DFT results

gaseous tris(acetylacetonato)rhodium (Rh(acac)3), C atom (bonded to 3 H and C; one of 6 alike), isolated, in vacuum
functional: r²SCAN+rVV10
bond length C-H: 1.09 Å
bond length C-C: 1.50 Å

uncovered (111) face of rhodium, surface Rh atom (bonded to 9 Rh, and to C and W of the adsorbate; 0.2 Å above the adsorbate-free surface's top heavy atom; one of 2 alike) beside reacted W(CO)6 (split into C4O4W (on Rh) and 2 × CO (on Rh)), surface coverage 1.01 nm⁻²
functional: PBEsol ΔSCF on r²SCAN+rVV10 geometries
remark: its lab check passed, but had no case like this; other products may be lower
core-level Rh 3d5/2 binding energy (from the Fermi level, calibrated to one measured line): 306.96 eV
core-level Rh 3d5/2 binding-energy shift (relative to the substrate's own line): -0.26 eV

amorphous Ta2O5 with 4.7×10¹⁴ OH/cm², tetraisopropoxohafnium adsorbed, 1.27 nm² supercell, gas pressure 10 Pa
functional: transition-state theory on rev-vdW-DF2//r²SCAN+rVV10
remark: not checked against measurements; one patch of a glass that a learned potential made; the adsorbed molecule has a nearly broken bond; the slab has a lower form
log10 of the equilibrium fractional coverage by the intact molecule, ignoring reactions (250 °C): -0.1

interstitial O2 in an amorphous In–Ga–Zn oxide with atomic ratio In:Ga:Zn = 3:1:1
functional: HSE06
remark: a learned potential made the glass; not checked against measurements, and a related check on crystals missed
standard deviation over sites beside voids of the effective correlation energy U: 0.33 eV

alpha-Ga2O3 in R-3c, Mg on Ga's site, charge -1, no free-carrier scattering, averaged over directions
functional: r²SCAN + T-matrix and Boltzmann transport
remark: this method missed its lab check on dopants that give free carriers; the defect's scattering is probably a little low
threshold defect concentration (lowering the lattice thermal conductivity at 300 K by 10%): 3.8e+20 cm⁻³

isolated neutral Ne–Lu atom pair, ΔE = E_pair − ΣE_atom, lowest electronic state identified
functional: scalar-relativistic Hartree-Fock
remark: not checked against measurements
interaction energy (0.25 Å apart): 6800.0 eV
interaction energy (0.3 Å apart): 4393.2 eV
interaction energy (0.35 Å apart): 2911.7 eV
interaction energy (0.4 Å apart): 1998.5 eV
interaction energy (0.45 Å apart): 1419.3 eV
interaction energy (0.5 Å apart): 1032.7 eV

freestanding (110)-oriented tetragonal HfO2 (P42/nmc) thin film with a thickness of 8 cation layers, (a, b, c) = (3.6, 3.6, 5.2) Å for indexing, 2:1 F-for-O exchange on both faces, 2 O replaced per face per 26 Å² cell
functional: r²SCAN+rVV10
remark: not checked against measurements; it may have no barrier to the lower form; only metastable
change from the bulk in the spacing between cation layers 7 and 8 (counted from the face with the higher vacuum level): 5.7 %

wurtzite GaN in P63mc, Cu on Ga's site, charge 0, spin 1, about Cs symmetry, nucleus: N with 3 Ga at 1.95 to 1.96 Å and 1 Cu at 1.99 Å, 1.99 Å from the atom with the most spin, mean of 2 alike
functional: HSE06
isotropic ¹⁴N hyperfine coupling a: 16.9 MHz
axial ¹⁴N hyperfine coupling b (A∥ = a + 2b): 7.72 MHz
quadrupole coupling eQVzz/h of ¹⁴N: 1.71 MHz
field-gradient asymmetry η: 0.19
net spin on the atom (in its Voronoi cell): 0.332 electrons
net s spin on the atom (in its PAW sphere): 0.015 electrons

face-centered cubic gold, Cr substitutional
functional: r2SCAN
local moment on the solute: 3.8 μB
change in the total moment from the defect: 4.3 μB

amorphous TiO2 with 4.1×10¹⁴ OH/cm², reaction O-H* + Ru(tmm)(CO)3 → O-Ru(CO)3(tmm·H)* (Ru(tmm)(CO)3 = tricarbonyl(trimethylenemethane)ruthenium) at a full inhibitor layer of butylphosphonic acid (bound by BuPO3H2 + OH* → PC4H10O3* + H2O; 3.4 per nm²), less one molecule per cell,, 1.46 nm² supercell, gas pressure 10 Pa
functional: transition-state theory on rev-vdW-DF2//r²SCAN+rVV10
remark: not checked against measurements; a higher saddle may lie on the way; a lower path may exist; from a constrained structure, not a true saddle; one patch of a glass that a learned potential made; the reference layer relaxed to a lower form; with estimated vibrations
log10 of the rate constant of the reaction from the adsorbed state in s⁻¹ (250 °C): -13.5

clean (0001) facet of Ru, bis(ethylcyclopentadienyl)ruthenium adsorbed on a full inhibitor layer of diethyl disulfide (bound by Et2S2 → 2 C2H5S*; 2.5 per nm²), less one molecule per cell,, A = 1.57 nm² per cell
functional: transition-state theory on r²SCAN+rVV10
remark: not checked against measurements; with estimated vibrations
Arrhenius activation energy of molecular desorption (250 °C): 1.20 eV
log10 of the prefactor of molecular desorption in s⁻¹ (250 °C): 18.2
log10 of the rate constant of molecular desorption in s⁻¹ (150 °C): 4.0
log10 of the rate constant of molecular desorption in s⁻¹ (250 °C): 6.7
log10 of the rate constant of molecular desorption in s⁻¹ (350 °C): 8.6

amorphous indium gallium zinc oxide with an atomic ratio of In:Ga:Zn = 3:2:1, O atom (bonded to 2 In and 1 Zn at 1.89 to 2.11 Å), sample 2, generated by quenching, no defect introduced
functional: r2SCAN
remark: such values missed their lab check; a learned potential made the glass
quadrupole coupling C_Q of ¹⁷O: 6.32 MHz
field-gradient asymmetry η: 0.60